DFT results

## reaction Ru(CH3CH)Cp(CO)2* → RuCp(CO)2* + CH3CH* on Ru(10-11)
optB88-vdW//rev-vdW-DF2 results
remark: the same calculation in rev-vdW-DF2 missed its lab check; the barrier may be far too high, as the path may not begin at the reactant's lowest pose
activation barrier from the adsorbed reactant: 0.72 eV

## amorphous In-Zn mixed oxide with a molar In-to-Zn ratio of 1:3, In atom (bonded to 5 O; 3.69 Å from the defect) (the higher in coupling of 2 such) at an O vacancy holding one H (charge -1; as H on metal; the missing O was bonded to 1 In and 3 Zn; nearest metals Zn at 1.5 Å, Zn at 1.7 Å, Zn at 1.8 Å, Zn at 2.6 Å and Zn at 2.9 Å)
HSE06 on r²SCAN geometries results
remark: such values missed their lab check, which had only other elements; a learned potential made the glass; metals trap two of the electrons, and in HSE06 such forms are almost never as stable as charge +1
quadrupole coupling C_Q of ¹¹⁵In: 290 MHz

## hydroxylated hexagonal La2O3(0001) surface with 10.0 OH/nm², reaction OH* + EtSH → SEt* + H2O (surface group's replacement), surface supercell of 1.20 nm²
RPBE//r²SCAN+rVV10 results
remark: not checked against measurements; a barrierless path may exist; a higher saddle may lie on the way; a lower path may exist; the product isn't quite the equation's; the saddle covers only a later part of the step
activation barrier (from an intermediate): 0.04 eV
transition-state energy (relative to the separated reactants): 0.18 eV
reverse barrier (from an intermediate): 0.04 eV
overall barrier (largest rise from any state to a later one, desorption included): 0.23 eV

## borophosphosilicate glass (BPSG) with 3 B and 2 P atoms per 14 Si atoms (Si28B6P4O75 cell), one CO molecule, bottleneck of one cell, ring = 7 Si + 2 B + 9 O, d(bottleneck center–nearest atom) = 2.34 Å in the unperturbed host, guest–host d_min = 2.61 Å for C···O
transition-state theory on r²SCAN+rVV10 results
remark: not checked against measurements; the glass is a bond-switching model; uncertain by an order of magnitude or more; a real film may be far more permeable
log10 of the permeability in mol/(m s Pa) (that cell's, dilute gas, 25 °C): -23.0
log10 of the permeability in mol/(m s Pa) (that cell's, dilute gas, 200 °C): -20.0
log10 of the permeability in mol/(m s Pa) (that cell's, dilute gas, 400 °C): -18.5
log10 of the permeability in mol/(m s Pa) (that cell's, dilute gas, 900 °C): -16.8

## the gas-phase dissociative electron attachment e⁻ + Al(GeH3)Cl2 → AlCl2 + GeH3⁻
r²SCAN-D4//ωB97X-D3(BJ) results
remark: not checked against measurements
thermochemical threshold energy at 0 K: 1.20 eV

## aqueous Sn(OH)2F-OSn(OH)3 + HF + H3O⁺ reaction (Sn–O cleavage, SnO2 cluster model), 3 extra explicit H2O, [etchant] = 1 M (pre-associated), not the lowest path found, metal first coordinates the incoming group
PBE0-D3(BJ)/SMD//B3LYP-D4 results
remark: this method missed its lab check; the vibrations don't confirm a saddle; the metal has fewer neighbors than in many solids, so may react far more easily than its film; the metal may hold too few waters; ωB97M-V's barriers on metals are below measured ones; forms with a further bridge, which can be much lower, were left out
Gibbs energy barrier at 25 °C (largest rise from the reactants or any minimum reached first): 63.8 kJ/mol

## underdense amorphous InGaZnO4 of density 4.75 g/cm³, Zn atom (bonded to 4 O at 1.91 to 2.09 Å), quenched, defect-free, sample ID 1
r2SCAN meta-GGA results
remark: such values missed their lab check; a learned potential made the glass
quadrupole coupling C_Q of ⁶⁷Zn: -25.5 MHz
field-gradient asymmetry η: 0.38

## 4H-SiC [P63mc], interstitial H next to interstitial O, 4H polytype, charge -1, atom: O with 1 C at 1.41 Å and 1 Si at 1.63 Å, part of the defect
r2SCAN meta-GGA results
Bader charge of O (ground state): -1.44 e

## reaction tmm* → CH2CCH2* + CH2* on Cu(111), tmm: trimethylenemethane
r²SCAN+rVV10//rev-vdW-DF2 results
remark: the same calculation in rev-vdW-DF2 missed its lab check; the saddle has no imaginary mode on a rigid slab
activation barrier from the adsorbed reactant: 1.95 eV

## amorphous Al2O3 with 7.2 OH/nm², reaction OH* + tBuCOOH → O2CtBu* + H2O (tBuCOOH = pivalic acid), in-plane cell area 1.11 nm², pressure of the gas 10 Pa
transition-state theory on r²SCAN+rVV10 results
remark: this method missed its lab check on sticking probabilities; includes a surface proton's move; one patch of a glass that a learned potential made; the slab has a lower form; with estimated vibrations
log10 of the prefactor of the reaction from the adsorbed state in s⁻¹ (250 °C): 12.8
log10 of the rate constant of the reaction from the adsorbed state in s⁻¹ (250 °C): 9.0

## gas-phase reaction SbMe3 → SbMe2 + Me
CCSD(T)//PBE0-D3(BJ) results
bond dissociation enthalpy at 298 K: 248.5 kJ/mol

## initially clean Ge(100)-p(2×2) with buckled dimers after adsorption of 9.4 F atoms per nm², removal of one surface atom as GeF2(g), cell area 1.28 nm²
HSE06//r²SCAN+rVV10 results
remark: not checked against measurements; a rebuilt layer, which a real surface needn't reach; an upper bound
removal energy (at the easiest site found, with any ligands taken from the surface): 1.76 eV